DFT results

[PBE] In2SbAs [P-4m2]: volume per atom = 33.3 Å³/atom